DFT results

Compound, Case, Theory, Remark, Result
bare Ir(111), "surface Ir atom (bonded to H and 9 Ir, and to Si of the adsorbate; 0.2 Å above the adsorbate-free surface's top heavy atom) beside reacted SiH(NMe2)3 (split into C6H18N3Si (on Ir) and H (on Ir)), coverage 0.98 per nm²", PBEsol ΔSCF on r2SCAN+rVV10 geometries, "its lab check passed, but had no case like this; other products may be lower", "core-level Ir 4f7/2 binding energy (from the Fermi level, calibrated to one measured line) 60.52 eV; core-level Ir 4f7/2 binding-energy shift (relative to the substrate's own line) -0.29 eV"
"gaseous (1,5-cyclooctadiene)(ethylcyclopentadienyl)iridium (Ir(EtCp)(cod))", "Ir atom (bonded to 9 C), isolated molecule", RPBE ΔSCF on r2SCAN+rVV10 geometries, "its lab check passed, but lacked some of these elements; its calibration, in a metal, may not carry over; less sure for a transition metal in a compound", "core-level Ir 4f7/2 binding energy (from the vacuum level, calibrated to one measured line) 66.40 eV"